With HSE, we obtain for Ta on Hf's site next to Zr on Hf's site in monoclinic HfO2 (P21/c) a complex binding energy (Fermi level at the host's own trapped hole's level, > 0 is attractive) of 0.01 eV, a complex binding energy (Fermi energy at mid-gap, > 0 is attractive) of 0.01 eV, a complex binding energy (Fermi energy at the conduction band edge, > 0 is attractive) of -0.07 eV and a complex binding energy (neutral defects, > 0 is attractive) of 0.01 eV.
With r²SCAN, we obtain for Mg on Zr's site next to Si on Zr's site in monoclinic ZrO2 (P21/c) (remark: some electrons of Mg_Zr–Si_Zr(-3) may be the host's own) a complex binding energy ((Mg_Zr–Si_Zr)^3- formed from Mg_Zr^2- + Si_Zr^-, > 0 is attractive) of 0.26 eV.